crystal; symmetry; theory; result
α-Bi2O2(SeO3); -; r²SCAN with spin-orbit coupling; "VBM spin splitting (r2SCAN) 0.000 meV; CB-edge spin splitting Δ_c from r2SCAN 47 meV; linear spin-splitting coefficient at the conduction band minimum (r2SCAN) 0.37 eV Å; Rashba-like share of the spin pattern at the bottom of the conduction band (r2SCAN meta-GGA) 2 %; fraction of the CBM spin texture along a single axis (r2SCAN) 63 %"
CdGa4Sb4Se; #44; r²SCAN with spin-orbit coupling; "VBM spin splitting (r2SCAN) 36 meV; coefficient of the k-linear term in the valence-band-edge spin splitting calculated with r2SCAN 3.54 eV Å; Rashba character of the spin texture around the valence band maximum in r²SCAN 73 %; r²SCAN VB-edge uniaxial spin fraction 94 %; r²SCAN-calculated overall uniaxial share of spin polarisation at the valence band edge 85 %"